Computed values

Calculations on Cu(001) on top of zinc blende-structured BP(110) with r2SCAN+rVV10 with HSE06 band edges yield an electron barrier of 1.31 eV.

Calculations on P4/mbm V3B2(100) on F-43m AlP(110) with r2SCAN+rVV10 yield a shortest distance across of 2.11 Å and an interface dipole of -0.34 eV.

With DFT (r2SCAN), we obtain for interfacial phosphorus impurity on silicon lattice sites, IrSi(001) on Si(111) (2D concentration of 1.3×10¹⁴ atoms per cm²) (remark: the contact is strongly strained; an idealized interface; this method failed its lab check) an energy relative to the main interface site (in place of Si, in the interior of IrSi) of 0.65 eV.

Calculations on NbAl3 on In2AsP(001) with DFT (r2SCAN) yield an interface energy of 0.71 J/m².

With r2SCAN+rVV10, we obtain for the TiO$_2$(112) [I4$_1$/amd]/tetragonal ZnGeP$_2$(100) interface a work of separation of 0.67 J/m², a shortest distance across of 2.00 Å and an interface dipole of 0.63 eV.

With HSE06 with r2SCAN's spin-orbit shift, we obtain for a bilayer with PtTeSe on top of ZrSSe a calculated lower sheet's gap of 1.376 eV and a calculated upper sheet's gap of 1.131 eV.

With HSE06 + SOC, we obtain for the Al$_{0.0625}$Ga$_{0.9375}$As$_{0.9375}$Sb$_{0.0625}$/Al$_{0.875}$Ga$_{0.125}$As interface on GaAs(001) an electron barrier from the first layer into the second of 0.138 eV, a hole barrier from the first layer into the second of 0.601 eV, a calculated first layer's gap of 1.226 eV and a calculated second layer's gap of 1.965 eV.

Calculations on the hexagonal NbB$_2$(10$\bar{1}$1)/rhombohedral Ga$_2$O$_3$(0001) interface with r2SCAN+rVV10 (remark: this method failed a lab check: work of separation) yield a work of separation of 1.29 J/m².

With dielectric-dependent PBE0, we obtain for a SiGe$_3$ channel with a La$_{0.7}$Al$_{0.3}$O$_{1.5}$ dielectric (remark: a learned potential made the glass; this method failed its lab check) a calculated insulator gap of 5.506 eV.

With HSE06 + SOC, we obtain for the CdS/MgS$_{0.75}$Te$_{0.25}$ interface on InP(001) an electron barrier from the first layer into the second of 1.380 eV, a hole barrier from the first layer into the second of -0.384 eV, a calculated first layer's gap of 2.092 eV and a calculated second layer's gap of 3.087 eV.

Calculations on β-Al0.75Ga1.25O3/β-AlGaO3 on β-Al0.75Ga1.25O3(001) with a dielectric-dependent hybrid + SOC yield an electron barrier from the first layer into the second of 0.277 eV, a calculated first layer's gap of 5.937 eV and a calculated second layer's gap of 6.276 eV.

With r2SCAN+rVV10, we obtain for Cmcm CaSO4(010) on Pnma BaBr2(100) a work of separation of 0.54 J/m², a shortest distance across of 2.78 Å and an interface dipole of -0.70 eV.

Calculations on Hf$_2$Si in contact with Si(110), with Pt segregated at the interface with DFT (r2SCAN) yield an interface energy of 0.37 J/m².

Calculations on the cubic Ag(111)/cubic K$_2$S(111) interface with r2SCAN+rVV10 (remark: this method failed a lab check: work of separation) yield a work of separation of 0.37 J/m².

With HSE06 + SOC, we obtain for GaN/Al0.4375Ga0.5625N on AlN(0001) an electron barrier from the first layer into the second of 0.524 eV, a calculated first layer's gap of 3.325 eV and a calculated second layer's gap of 4.265 eV.

Calculations on P-4m2 InGaAs2(001) [zincblende (100)] on I-42d CdGeAs2(100), fit 4 with r2SCAN+rVV10 (remark: not checked against measurements) yield a valence offset (film less substrate) of -0.02 eV and a conduction offset (film less substrate) of 0.10 eV.